At the GGA-PBE level, monoclinic Al3ScY2N6 [C2/m, monoclinic] shows a mean Y–neighbor distance (6 nearest neighbors) of 2.342 Å.
According to GGA-PBEsol, YSc3In2N6 [Pmmm] has a mean Y–neighbor distance (6 nearest neighbors) of 2.317 Å.
According to GGA-PBE, monoclinic AuYH2O4 [Pm, monoclinic] has a mean Y–neighbor distance (6 nearest neighbors) of 2.316 Å and a mean Au–neighbor distance (6 nearest neighbors) of 2.247 Å.
At the r²SCAN level, Y2Sc2HfZrO10 [Cm] shows a mean Y–neighbor distance (6 nearest neighbors) of 2.257 Å and a mean Sc–neighbor distance (6 nearest neighbors) of 2.154 Å.
According to GGA-PBEsol, monoclinic YLaBe2O5 [Cc, monoclinic] has a mean Y–neighbor distance (6 nearest neighbors) of 2.332 Å.